Relaxed structures from a DFT study of Cu on Ta's site in Ta2O5 (C2/c)

They can include metastable forms and reference structures, such as a clean host or a free molecule. Learned potentials proposed many of the starting structures, and made any amorphous part.

A periodic cell (CuO50Ta19, net moment 2 μB), relaxed in HSE06 with forces of up to 0.62 eV/Å left:
70
Lattice="6.4114 -7.3006 0.0282 -7.7548 -2.4335 5.341 -5.068 -7.3006 -5.3974" pbc="T T T"
Ta -1.047 -13.279 -4.134
O -5.602 -6.914 -4.084
Ta -3.687 -10.803 -3.978
Cu -3.167 -6.021 -3.883
O -1.805 -14.904 -3.351
O -1.779 -10.057 -3.382
O 2.247 -11.918 -2.862
O -4.282 -9.372 -2.853
O -0.814 -12.404 -2.558
O -7.169 -9.965 -2.585
O -0.76 -7.59 -2.544
O -3.296 -11.747 -2.096
O 3.165 -9.39 -2.027
O -3.215 -6.975 -1.83
Ta -7.824 -8.515 -1.467
Ta -1.346 -10.832 -1.446
O 0.414 -10.252 -1.352
O -6.072 -7.768 -1.363
Ta -1.43 -6.118 -1.402
Ta -4.139 -13.207 -1.341
O -6.001 -12.85 -1.25
Ta 2.214 -11.017 -1.344
Ta 2.099 -6.079 -1.322
O 0.353 -5.384 -1.319
Ta -4.282 -8.425 -1.243
O -8.819 -11.845 -0.745
O -2.416 -9.372 -0.694
O 3.921 -6.937 -0.688
O -2.413 -4.51 -0.671
O -2.601 -14.327 -0.646
O -4.897 -10.016 -0.17
O -4.9 -5.132 -0.156
O 1.437 -2.661 -0.178
O 1.472 -7.533 -0.101
O -1.493 -11.916 0.031
O -7.915 -14.334 0.122
O -7.774 -9.438 0.093
O -1.445 -2.141 0.102
O -1.393 -7.015 0.206
O -6.088 -16.022 0.528
O -10.216 -10.094 0.532
O -3.992 -12.604 0.64
O -3.938 -7.649 0.705
O 2.364 -5.161 0.688
O -3.93 -2.746 0.695
Ta -8.543 -10.928 1.191
Ta -8.486 -6.081 1.242
Ta -2.137 -3.632 1.234
O -6.735 -11.646 1.258
O -0.329 -9.236 1.323
Ta -2.113 -8.522 1.262
O -6.701 -6.739 1.293
Ta -4.978 -10.988 1.381
Ta 1.432 -8.546 1.426
Ta -4.933 -6.049 1.425
O -0.341 -4.293 1.374
O -3.132 -10.07 1.978
O -3.059 -5.204 2.017
O -9.325 -7.607 2.055
O -5.663 -9.491 2.485
O -5.559 -4.58 2.535
O 0.786 -7.072 2.651
O -2.113 -7.601 2.843
O -8.499 -5.069 2.75
O -4.6 -2.069 3.331
O -4.611 -6.97 3.353
Ta -2.8 -10.901 3.913
O -0.992 -10.258 3.964
Ta -2.76 -6.086 3.95
Ta -5.614 -3.574 4.099

A periodic cell (CuO50Ta19, charge +2, net moment 2 μB), relaxed in HSE06 with forces of up to 0.27 eV/Å left:
70
Lattice="6.4114 -7.3006 0.0282 -7.7548 -2.4335 5.341 -5.068 -7.3006 -5.3974" pbc="T T T"
O 1.179 -13.692 -4.312
Ta -0.989 -13.28 -4.115
Ta -3.587 -10.786 -3.946
Cu -3.231 -6.278 -3.652
O -1.759 -10.085 -3.351
O -1.793 -14.893 -3.326
O -4.273 -9.357 -2.856
O -0.745 -12.433 -2.524
O -7.182 -9.972 -2.545
O -0.806 -7.538 -2.549
O -3.264 -11.753 -2.008
O 3.108 -9.491 -2.01
O -3.277 -6.914 -1.869
Ta -1.37 -10.885 -1.392
O 0.443 -10.294 -1.356
Ta -7.842 -8.493 -1.447
O -6.065 -7.778 -1.391
Ta -1.419 -6.082 -1.363
O -6.041 -12.782 -1.251
Ta 2.11 -6.076 -1.26
O 0.354 -5.383 -1.281
Ta -4.19 -13.174 -1.232
Ta -4.303 -8.463 -1.214
O -8.817 -11.794 -0.785
Ta 2.201 -10.77 -0.847
O -2.417 -9.385 -0.684
O -2.567 -14.277 -0.636
O 3.968 -6.948 -0.633
O -2.46 -4.49 -0.61
O -4.921 -5.16 -0.203
O 1.459 -2.765 -0.202
O -6.186 -15.529 -0.126
O -4.927 -10.018 -0.145
O 1.477 -7.549 -0.07
O -4.973 -15.091 0.018
O -8.055 -14.217 0.13
O -1.49 -11.906 0.112
O -7.826 -9.412 0.129
O -1.439 -7.023 0.206
O -1.498 -2.182 0.151
O -10.272 -10.254 0.556
O -4.002 -12.578 0.698
O -3.956 -7.658 0.693
O 2.402 -5.21 0.77
O -4.005 -2.724 0.782
Ta -8.541 -10.917 1.211
O -6.746 -11.669 1.285
Ta -2.148 -8.538 1.287
O -6.737 -6.781 1.303
Ta -8.52 -6.116 1.281
Ta -1.98 -3.691 1.332
Ta -5.014 -10.97 1.428
O -0.351 -9.217 1.371
Ta -4.983 -6.071 1.428
O -0.256 -4.352 1.467
Ta 1.335 -8.379 1.564
O -3.158 -10.088 2.041
O -3.072 -5.199 1.995
O -9.515 -7.537 2.138
O -5.568 -4.588 2.504
O -5.674 -9.509 2.557
O 0.722 -6.971 2.653
O -2.136 -7.583 2.844
O -8.506 -5.092 2.789
O -4.638 -6.973 3.329
O -4.634 -2.043 3.362
Ta -2.772 -10.94 3.943
Ta -2.796 -6.044 3.924
O -0.999 -10.312 4.047
Ta -5.59 -3.623 4.11

A periodic cell (CuO50Ta19, charge +4, net moment 4 μB), relaxed in HSE06 with forces of up to 0.35 eV/Å left:
70
Lattice="6.4114 -7.3006 0.0282 -7.7548 -2.4335 5.341 -5.068 -7.3006 -5.3974" pbc="T T T"
O 1.183 -13.697 -4.312
Ta -0.976 -13.268 -4.122
Ta -3.61 -10.808 -3.938
Cu -3.245 -6.245 -3.635
O -1.79 -14.9 -3.297
O -1.755 -10.048 -3.344
O -4.274 -9.353 -2.866
O -0.81 -7.495 -2.581
O -0.756 -12.421 -2.522
O -7.192 -9.991 -2.51
O -3.259 -11.738 -2.006
O 3.117 -9.504 -1.997
O -3.262 -6.92 -1.87
Ta -7.856 -8.476 -1.47
Ta -1.351 -10.839 -1.442
O 0.444 -10.269 -1.376
O -6.063 -12.772 -1.262
O -6.079 -7.822 -1.341
Ta -1.402 -6.12 -1.287
Ta 2.114 -6.078 -1.272
O 0.356 -5.388 -1.28
Ta -4.212 -13.157 -1.241
Ta -4.291 -8.486 -1.219
O -8.859 -11.774 -0.75
Ta 2.201 -10.783 -0.85
O -2.408 -9.374 -0.682
O -2.557 -14.251 -0.626
O 3.977 -6.964 -0.625
O -2.453 -4.517 -0.626
O -4.916 -10.038 -0.152
O -4.923 -5.178 -0.231
O -6.171 -15.547 -0.121
O 1.484 -7.55 -0.076
O 1.493 -2.662 -0.142
O -4.982 -15.078 0.043
O -8.051 -14.199 0.149
O -1.424 -11.83 0.138
O -8.034 -9.42 0.139
O -1.488 -2.194 0.182
O -1.401 -7.041 0.262
O -10.363 -10.183 0.613
O -3.982 -12.566 0.685
O -3.935 -7.677 0.683
O 2.411 -5.197 0.766
O -3.996 -2.733 0.777
Ta -8.431 -10.977 1.23
Ta -8.421 -5.986 1.166
O -6.709 -11.686 1.324
Ta -2.119 -8.568 1.32
O -6.725 -6.81 1.281
Ta -1.998 -3.685 1.349
Ta -4.943 -10.954 1.438
O -0.335 -9.232 1.39
Ta -4.944 -6.127 1.374
O -0.266 -4.355 1.456
Ta 1.342 -8.365 1.558
O -3.147 -10.115 2.04
O -3.113 -5.195 1.996
O -9.576 -7.527 2.13
O -5.63 -4.607 2.423
O -5.664 -9.501 2.542
O 0.725 -6.97 2.66
O -8.556 -5.168 2.792
O -2.154 -7.587 2.859
O -4.647 -6.958 3.326
O -4.657 -2.06 3.361
Ta -2.814 -6.049 3.922
Ta -2.786 -10.968 3.973
O -1.009 -10.356 4.003
Ta -5.599 -3.668 3.971

A periodic cell (CuO50Ta19, charge +4, net moment 2 μB), relaxed in DD-RSH-CAM with forces of up to 0.53 eV/Å left:
70
Lattice="6.4114 -7.3006 0.0282 -7.7548 -2.4335 5.341 -5.068 -7.3006 -5.3974" pbc="T T T"
O 1.1 -13.648 -4.32
Ta -1.025 -13.372 -4.077
Ta -3.579 -10.775 -3.915
Cu -3.308 -6.241 -3.609
O -1.806 -14.916 -3.27
O -1.743 -10.073 -3.339
O -4.249 -9.353 -2.851
O -0.808 -7.551 -2.558
O -0.778 -12.44 -2.546
O -7.209 -9.979 -2.547
O -3.264 -11.767 -2.027
O 3.147 -9.493 -1.984
O -3.286 -6.933 -1.855
Ta -1.36 -10.918 -1.368
Ta -7.865 -8.531 -1.426
Ta -1.408 -6.089 -1.378
O -6.058 -12.82 -1.26
O 0.444 -10.331 -1.348
O -6.085 -7.869 -1.327
Ta 2.141 -6.063 -1.277
O 0.366 -5.419 -1.286
Ta -4.176 -13.186 -1.243
Ta -4.289 -8.481 -1.205
Ta 2.212 -10.772 -0.858
O -8.839 -11.846 -0.753
O -2.425 -9.409 -0.658
O -2.601 -14.305 -0.632
O 3.995 -6.921 -0.625
O -2.44 -4.478 -0.585
O -4.899 -5.17 -0.208
O -6.273 -15.431 -0.077
O -4.909 -10.041 -0.129
O 1.504 -2.632 -0.12
O 1.524 -7.494 -0.018
O -5.076 -15.039 0.07
O -1.493 -11.938 0.107
O -8.018 -9.484 0.137
O -8.047 -14.142 0.162
O -1.449 -7.026 0.201
O -1.463 -2.122 0.165
O -10.303 -10.207 0.574
O -3.989 -12.58 0.689
O -3.962 -7.67 0.687
O 2.501 -5.138 0.724
O -3.991 -2.707 0.755
Ta -8.415 -11.019 1.272
Ta -2.121 -8.516 1.255
O -6.776 -6.805 1.264
Ta -8.561 -6.118 1.292
Ta -1.941 -3.609 1.275
O -6.683 -11.677 1.355
Ta -4.922 -10.946 1.45
O -0.351 -9.212 1.354
Ta -5.036 -6.146 1.354
O -0.239 -4.311 1.437
Ta 1.323 -8.388 1.554
O -3.062 -5.162 1.989
O -3.146 -10.083 2.051
O -9.543 -7.538 2.158
O -5.598 -4.627 2.436
O -5.645 -9.511 2.569
O 0.731 -6.994 2.672
O -2.153 -7.593 2.843
O -8.497 -5.082 2.783
O -4.631 -6.951 3.295
O -4.649 -2.084 3.353
Ta -2.774 -5.958 3.717
Ta -2.741 -10.913 3.922
O -0.972 -10.304 4.027
Ta -5.588 -3.683 3.979

A periodic cell (CuO50Ta19, charge +3, net moment 3 μB), relaxed in DD-RSH-CAM with forces of up to 0.52 eV/Å left:
70
Lattice="6.4114 -7.3006 0.0282 -7.7548 -2.4335 5.341 -5.068 -7.3006 -5.3974" pbc="T T T"
O 1.169 -13.654 -4.337
Ta -0.999 -13.261 -4.139
Ta -3.588 -10.789 -3.924
Cu -3.296 -6.212 -3.614
O -1.796 -14.881 -3.291
O -1.753 -10.056 -3.35
O -4.254 -9.358 -2.844
O -0.761 -12.412 -2.554
O -7.212 -9.966 -2.55
O -0.817 -7.544 -2.574
O -3.263 -11.751 -2.016
O 3.132 -9.501 -1.992
O -3.291 -6.924 -1.862
Ta -7.86 -8.491 -1.455
Ta -1.365 -10.907 -1.377
Ta -1.421 -6.091 -1.379
O -6.045 -12.807 -1.251
O 0.444 -10.323 -1.343
O -6.078 -7.86 -1.321
Ta 2.118 -6.079 -1.275
O 0.354 -5.419 -1.289
Ta -4.19 -13.172 -1.235
Ta -4.28 -8.48 -1.208
O -8.843 -11.793 -0.768
Ta 2.208 -10.767 -0.842
O -2.42 -9.399 -0.665
O -2.575 -14.28 -0.635
O 3.972 -6.951 -0.628
O -2.456 -4.498 -0.593
O -4.898 -5.166 -0.202
O -6.184 -15.512 -0.122
O -4.903 -10.038 -0.133
O 1.498 -7.534 -0.059
O 1.51 -2.638 -0.12
O -4.995 -15.09 0.025
O -8.072 -14.212 0.114
O -1.489 -11.923 0.102
O -8.026 -9.455 0.118
O -1.447 -7.036 0.189
O -1.494 -2.185 0.155
O -10.316 -10.198 0.579
O -3.986 -12.575 0.69
O -3.954 -7.672 0.686
O 2.401 -5.188 0.754
O -4 -2.714 0.772
Ta -8.422 -10.999 1.246
O -6.688 -11.662 1.337
Ta -2.112 -8.523 1.277
O -6.738 -6.773 1.29
Ta -8.522 -6.121 1.285
Ta -1.994 -3.685 1.329
Ta -4.912 -10.945 1.447
O -0.336 -9.191 1.383
Ta -4.966 -6.123 1.382
O -0.259 -4.312 1.457
Ta 1.352 -8.356 1.558
O -3.149 -10.082 2.048
O -3.1 -5.184 2.008
O -9.521 -7.534 2.147
O -5.614 -4.611 2.44
O -5.657 -9.514 2.559
O 0.738 -6.968 2.663
O -2.158 -7.569 2.828
O -8.508 -5.081 2.773
O -4.651 -6.966 3.315
O -4.655 -2.064 3.351
Ta -2.802 -6.047 3.907
Ta -2.756 -10.95 3.959
Ta -5.582 -3.67 3.977
O -7.395 -3.034 4.013

A periodic cell (CuO50Ta19, charge +2, net moment 4 μB), relaxed in DD-RSH-CAM with forces of up to 0.25 eV/Å left:
70
Lattice="6.4114 -7.3006 0.0282 -7.7548 -2.4335 5.341 -5.068 -7.3006 -5.3974" pbc="T T T"
O 1.214 -13.949 -4.5
Ta -1.17 -13.218 -4.182
Ta -3.728 -10.733 -3.923
Cu -3.261 -6.072 -3.593
O -1.787 -10.023 -3.367
O -1.781 -14.898 -3.327
O -4.304 -9.301 -2.857
O 2.192 -11.96 -2.807
O -0.812 -12.402 -2.602
O -7.217 -9.97 -2.576
O -0.757 -7.581 -2.556
O -3.305 -11.723 -2.105
O 3.172 -9.416 -2.022
O -3.21 -7.004 -1.811
Ta -7.847 -8.517 -1.487
Ta -4.137 -13.198 -1.359
Ta -1.354 -10.866 -1.436
Ta -1.393 -6.109 -1.377
Ta 2.116 -6.109 -1.362
Ta 2.192 -11.013 -1.306
O 0.403 -10.284 -1.333
O -6.083 -7.841 -1.323
O 0.379 -5.416 -1.307
O -6.013 -12.902 -1.243
Ta -4.278 -8.46 -1.179
O -2.62 -14.325 -0.657
O -8.854 -11.822 -0.728
O -2.421 -9.397 -0.662
O 3.961 -6.937 -0.644
O -2.412 -4.528 -0.648
O -4.894 -10.057 -0.171
O 1.518 -7.523 -0.092
O -4.887 -5.151 -0.147
O 1.482 -2.558 -0.105
O -1.51 -11.951 0.012
O -5.987 -15.69 0.058
O -7.978 -14.318 0.103
O -7.996 -9.466 0.096
O -1.447 -2.138 0.119
O -1.403 -7.038 0.205
O -3.989 -12.612 0.628
O -10.296 -9.973 0.625
O -3.94 -7.675 0.697
O 2.317 -5.134 0.725
O -3.932 -2.746 0.686
Ta -8.422 -10.999 1.244
Ta -8.494 -6.118 1.235
Ta -2.159 -3.628 1.234
O -6.689 -11.664 1.31
O -0.312 -9.217 1.343
Ta -2.077 -8.529 1.268
O -6.71 -6.758 1.28
Ta -4.892 -11.004 1.391
Ta 1.445 -8.528 1.424
Ta -4.94 -6.11 1.391
O -0.355 -4.244 1.387
O -3.144 -10.075 1.988
O -3.1 -5.197 2.035
O -9.343 -7.595 2.087
O -5.656 -9.51 2.47
O -5.61 -4.614 2.471
O 0.811 -7.059 2.638
O -8.514 -5.081 2.727
O -2.145 -7.59 2.836
O -4.629 -6.977 3.34
O -4.635 -2.088 3.333
Ta -2.787 -10.956 3.909
Ta -2.774 -6.073 3.918
O -0.986 -10.318 3.954
Ta -5.598 -3.654 3.978

A periodic cell (CuO50Ta19, charge +1, net moment 1 μB), relaxed in DD-RSH-CAM with forces of up to 0.12 eV/Å left:
70
Lattice="6.4114 -7.3006 0.0282 -7.7548 -2.4335 5.341 -5.068 -7.3006 -5.3974" pbc="T T T"
O 1.569 -13.911 -4.642
Ta -1.194 -13.214 -4.183
O -5.604 -7.177 -3.976
Ta -3.73 -10.713 -3.936
Cu -3.119 -6.037 -3.797
O -1.804 -14.875 -3.351
O -1.787 -10.029 -3.374
O 2.248 -11.974 -2.869
O -4.294 -9.304 -2.838
O -0.819 -12.394 -2.612
O -7.186 -9.932 -2.615
O -0.778 -7.562 -2.57
O -3.302 -11.724 -2.12
O 3.165 -9.417 -2.055
O -3.207 -6.975 -1.832
Ta -1.344 -10.829 -1.468
Ta -7.825 -8.504 -1.487
Ta -4.123 -13.192 -1.361
Ta 2.213 -11.04 -1.363
O 0.423 -10.292 -1.374
O -6.061 -7.784 -1.354
Ta -1.415 -6.111 -1.388
Ta 2.101 -6.098 -1.361
O 0.368 -5.409 -1.329
O -5.995 -12.887 -1.241
Ta -4.274 -8.41 -1.175
O -2.607 -14.319 -0.653
O -8.825 -11.869 -0.719
O -2.401 -9.372 -0.68
O 3.944 -6.94 -0.655
O -2.413 -4.516 -0.673
O -4.877 -10.017 -0.167
O 1.435 -2.611 -0.153
O 1.513 -7.505 -0.087
O -4.871 -5.123 -0.14
O -1.505 -11.928 -0.018
O -7.855 -14.425 0.106
O -7.797 -9.44 0.062
O -1.458 -2.142 0.068
O -1.392 -7.02 0.197
O -10.235 -10.035 0.534
O -3.989 -12.592 0.62
O -3.927 -7.635 0.702
O 2.318 -5.1 0.689
O -3.93 -2.736 0.671
Ta -8.536 -10.907 1.183
Ta -8.466 -6.072 1.213
Ta -2.158 -3.616 1.223
O -6.74 -11.618 1.252
O -0.315 -9.206 1.329
Ta -2.095 -8.522 1.264
O -6.684 -6.701 1.294
Ta -4.97 -11.005 1.366
Ta 1.446 -8.537 1.422
Ta -4.92 -6.023 1.44
O -0.357 -4.233 1.377
O -3.144 -10.05 1.984
O -3.06 -5.19 2.043
O -9.303 -7.571 2.06
O -5.659 -9.507 2.473
O 0.807 -7.057 2.642
O -5.548 -4.572 2.551
O -8.491 -5.039 2.706
O -2.119 -7.582 2.828
O -4.599 -2.066 3.318
O -4.602 -6.982 3.355
Ta -2.799 -10.922 3.876
O -0.996 -10.256 3.981
Ta -2.747 -6.1 3.957
Ta -5.611 -3.569 4.101

A periodic cell (CuO50Ta19, charge -1, net moment 3 μB), relaxed in DD-RSH-CAM with forces of up to 0.14 eV/Å left:
70
Lattice="6.4114 -7.3006 0.0282 -7.7548 -2.4335 5.341 -5.068 -7.3006 -5.3974" pbc="T T T"
Ta -0.629 -13.449 -4.13
Ta -3.618 -10.957 -3.987
O -5.346 -6.723 -4.031
Cu -3.541 -6.099 -3.78
O -1.765 -14.938 -3.363
O -1.803 -10.063 -3.374
O 2.159 -11.925 -2.793
O -4.277 -9.488 -2.803
O -0.804 -12.41 -2.598
O -7.208 -9.997 -2.609
O -0.796 -7.559 -2.583
O -3.305 -11.829 -2.047
O 3.131 -9.399 -2.009
O -3.281 -6.965 -2.01
Ta -1.412 -10.951 -1.471
Ta -7.842 -8.523 -1.498
Ta -1.463 -6.085 -1.47
O -6.079 -7.845 -1.374
Ta -4.243 -13.33 -1.291
O -6.056 -12.805 -1.314
Ta 2.134 -10.98 -1.29
O 0.344 -10.288 -1.342
Ta -4.281 -8.493 -1.285
O 0.333 -5.426 -1.349
Ta 2.109 -6.059 -1.206
O -2.547 -14.315 -0.673
O -8.857 -11.848 -0.721
O -2.456 -9.402 -0.695
O -2.453 -4.53 -0.68
O 3.974 -6.966 -0.637
O -4.919 -14.978 -0.12
O -4.94 -9.972 -0.12
O 1.482 -7.552 -0.097
O -4.941 -5.112 -0.117
O 1.444 -2.676 -0.118
O -7.884 -14.353 0.07
O -1.508 -11.947 0.058
O -7.86 -9.468 0.057
O -1.479 -7.038 0.089
O -1.475 -2.176 0.087
O -10.33 -10.086 0.59
O -3.98 -12.505 0.655
O -3.962 -7.617 0.665
O 2.421 -5.172 0.662
O -3.948 -2.757 0.667
Ta -8.593 -10.923 1.189
Ta -2.134 -8.522 1.227
Ta -8.575 -6.113 1.218
Ta -2.13 -3.663 1.226
O -6.769 -11.585 1.293
O -0.334 -9.159 1.331
O -6.768 -6.727 1.304
O -0.346 -4.301 1.342
Ta -5.005 -10.947 1.415
Ta 1.455 -8.532 1.445
Ta -4.992 -6.065 1.435
O -3.128 -10.058 1.997
O -9.533 -7.64 1.982
O -3.113 -5.194 2
O -5.602 -9.482 2.586
O 0.808 -7.039 2.587
O -5.591 -4.613 2.595
O -8.561 -5.119 2.743
O -2.147 -7.552 2.77
O -4.618 -6.969 3.346
O -4.628 -2.093 3.326
Ta -2.812 -10.941 3.91
Ta -2.808 -6.085 3.93
O -1.027 -10.281 3.995
Ta -5.665 -3.582 4.147

A periodic cell (CuO50Ta19, charge -2, net moment 2 μB), relaxed in DD-RSH-CAM with forces of up to 0.18 eV/Å left:
70
Lattice="6.4114 -7.3006 0.0282 -7.7548 -2.4335 5.341 -5.068 -7.3006 -5.3974" pbc="T T T"
Ta -0.627 -13.448 -4.139
O -5.345 -6.732 -4.045
Ta -3.628 -11.015 -3.921
Cu -3.549 -6.058 -3.847
O -1.756 -14.946 -3.375
O -1.795 -10.06 -3.377
O 2.157 -11.919 -2.79
O -4.283 -9.491 -2.799
O -0.777 -12.429 -2.601
O -7.196 -9.991 -2.625
O -0.793 -7.55 -2.589
O -3.274 -11.839 -2.047
O 3.124 -9.396 -2.013
O -3.28 -6.957 -2.039
Ta -1.483 -11.002 -1.479
Ta -7.849 -8.511 -1.484
Ta -1.477 -6.069 -1.482
O -6.097 -12.717 -1.37
O 0.313 -10.312 -1.368
O -6.07 -7.85 -1.378
O 0.328 -5.432 -1.351
Ta 2.096 -10.964 -1.293
Ta -4.273 -8.479 -1.297
Ta -4.365 -13.525 -1.151
Ta 2.111 -6.061 -1.207
O -2.421 -14.274 -0.676
O -8.856 -11.847 -0.718
O -2.461 -9.397 -0.693
O 3.973 -6.968 -0.65
O -2.459 -4.53 -0.692
O -4.934 -14.883 -0.115
O -4.938 -9.954 -0.115
O 1.481 -7.562 -0.099
O -4.946 -5.109 -0.114
O 1.465 -2.684 -0.065
O -7.886 -14.351 0.058
O -1.479 -11.915 0.101
O -7.852 -9.476 0.057
O -1.484 -7.037 0.074
O -1.476 -2.174 0.081
O -10.32 -10.084 0.593
O -3.962 -12.49 0.66
O -3.961 -7.607 0.659
O 2.422 -5.19 0.656
O -3.952 -2.759 0.662
Ta -8.596 -10.933 1.199
Ta -2.127 -8.521 1.212
Ta -8.548 -6.108 1.207
Ta -2.144 -3.651 1.222
O -6.762 -11.584 1.29
O -0.337 -9.158 1.332
O -6.753 -6.734 1.322
O -0.358 -4.309 1.321
Ta -4.999 -10.941 1.406
Ta -4.98 -6.06 1.441
Ta 1.456 -8.509 1.466
O -3.123 -10.052 1.995
O -9.515 -7.623 1.974
O -3.127 -5.191 1.996
O -5.602 -9.483 2.583
O 0.811 -7.063 2.593
O -5.596 -4.621 2.61
O -8.555 -5.116 2.746
O -2.145 -7.541 2.756
O -4.63 -6.979 3.338
O -4.614 -2.108 3.34
Ta -2.81 -10.946 3.9
Ta -2.793 -6.068 3.924
O -1.026 -10.288 4.005
Ta -5.666 -3.612 4.18

A periodic cell (CuO50Ta19, charge -3, net moment 1 μB), relaxed in DD-RSH-CAM with forces of up to 0.16 eV/Å left:
70
Lattice="6.4114 -7.3006 0.0282 -7.7548 -2.4335 5.341 -5.068 -7.3006 -5.3974" pbc="T T T"
Ta -0.698 -13.463 -4.143
O -5.539 -6.913 -4.05
Ta -3.643 -11.011 -3.914
Cu -3.599 -6.15 -3.891
O -1.791 -10.062 -3.394
O -1.814 -14.951 -3.349
O 2.143 -11.896 -2.783
O -4.289 -9.478 -2.806
O -0.779 -12.432 -2.584
O -7.19 -9.978 -2.621
O -0.791 -7.561 -2.59
O -3.266 -11.814 -2.068
O 3.143 -9.385 -2.015
O -3.268 -6.974 -1.997
Ta -1.464 -10.998 -1.496
Ta -7.851 -8.504 -1.476
Ta -1.491 -6.062 -1.5
O -6.097 -12.711 -1.363
O 0.317 -10.283 -1.383
O -6.075 -7.851 -1.355
Ta 2.102 -10.956 -1.311
Ta -4.271 -8.473 -1.297
O 0.324 -5.442 -1.321
Ta 2.093 -6.061 -1.221
Ta -4.368 -13.537 -1.143
O -2.411 -14.259 -0.666
O -8.838 -11.867 -0.732
O -2.467 -9.387 -0.696
O 3.936 -6.964 -0.666
O -2.463 -4.527 -0.68
O -4.936 -14.896 -0.165
O -4.932 -9.958 -0.114
O 1.476 -7.571 -0.099
O -4.94 -5.096 -0.116
O 1.456 -2.693 -0.076
O -7.885 -14.368 0.062
O -1.45 -11.872 0.096
O -7.842 -9.478 0.059
O -1.472 -7.031 0.087
O -1.482 -2.179 0.068
O -10.27 -10.154 0.564
O 2.38 -5.186 0.64
O -3.945 -12.488 0.661
O -3.959 -7.607 0.66
O -3.949 -2.749 0.696
Ta -8.579 -10.947 1.195
Ta -2.117 -8.509 1.193
Ta -8.521 -6.075 1.217
Ta -2.155 -3.638 1.225
O -6.741 -11.599 1.278
O -0.346 -9.177 1.337
O -6.727 -6.714 1.314
O -0.368 -4.3 1.328
Ta -4.987 -10.941 1.408
Ta -4.964 -6.051 1.433
Ta 1.441 -8.509 1.473
O -3.131 -10.034 1.999
O -3.115 -5.191 1.997
O -9.348 -7.543 2.064
O -5.625 -9.486 2.569
O 0.793 -7.055 2.583
O -5.58 -4.62 2.603
O -8.514 -5.044 2.738
O -2.143 -7.547 2.755
O -4.63 -6.985 3.336
O -4.616 -2.11 3.352
Ta -2.795 -10.92 3.906
Ta -2.779 -6.086 3.93
O -1.011 -10.266 4.021
Ta -5.659 -3.624 4.186

A periodic cell (CuO50Ta19, charge -4), relaxed in DD-RSH-CAM with forces of up to 0.15 eV/Å left:
70
Lattice="6.4114 -7.3006 0.0282 -7.7548 -2.4335 5.341 -5.068 -7.3006 -5.3974" pbc="T T T"
Ta -0.696 -13.461 -4.149
O -5.586 -6.976 -4.043
Ta -3.638 -11 -3.918
Cu -3.669 -6.169 -3.943
O -1.77 -10.064 -3.407
O -1.812 -14.947 -3.338
O 2.098 -11.815 -2.774
O -4.274 -9.458 -2.816
O -0.764 -12.432 -2.574
O -7.182 -9.974 -2.612
O -0.805 -7.563 -2.593
O -3.247 -11.773 -2.094
O 3.152 -9.368 -2.004
O -3.259 -7.001 -1.827
Ta -1.45 -10.999 -1.497
Ta -7.854 -8.497 -1.476
Ta -1.543 -6.08 -1.507
O -6.101 -12.665 -1.389
O 0.31 -10.252 -1.35
Ta 2.099 -10.945 -1.288
Ta -4.28 -8.495 -1.273
O -6.08 -7.847 -1.335
O 0.313 -5.463 -1.316
Ta -4.381 -13.528 -1.165
Ta 2.074 -6.056 -1.219
O -8.814 -11.881 -0.758
O -2.424 -14.262 -0.664
O -2.46 -9.398 -0.678
O 3.94 -6.96 -0.667
O -2.465 -4.52 -0.67
O -5.007 -14.918 -0.352
O -4.925 -9.981 -0.104
O 1.492 -7.589 -0.116
O -4.941 -5.103 -0.108
O 1.459 -2.698 -0.097
O -7.873 -14.364 0.067
O -1.455 -11.88 0.091
O -7.825 -9.476 0.058
O -1.435 -7.023 0.118
O -1.479 -2.183 0.067
O -10.221 -10.213 0.523
O 2.369 -5.184 0.631
O -3.958 -12.51 0.656
O -3.963 -7.629 0.698
O -3.937 -2.736 0.731
Ta -8.575 -10.95 1.186
Ta -2.108 -8.499 1.186
Ta -8.54 -6.083 1.222
Ta -2.161 -3.635 1.23
O -6.726 -11.613 1.274
O -6.734 -6.715 1.314
O -0.362 -4.284 1.332
Ta -4.984 -10.954 1.434
O -0.337 -9.182 1.354
Ta -4.967 -6.059 1.443
Ta 1.439 -8.487 1.484
O -3.12 -10.037 2.006
O -3.101 -5.198 1.991
O -9.339 -7.536 2.085
O 0.817 -6.991 2.517
O -5.629 -9.485 2.563
O -5.566 -4.622 2.592
O -8.519 -5.039 2.733
O -2.134 -7.557 2.763
O -4.635 -6.987 3.337
O -4.62 -2.095 3.349
Ta -2.79 -10.909 3.911
Ta -2.763 -6.094 3.925
O -1.003 -10.272 4.015
Ta -5.648 -3.625 4.188
